* Pb$_2$OF$_2$ (P4$_2$/nmc, #137), (100)-oriented surface, film thickness 12.3 Å: HSE electron affinity 2.74 eV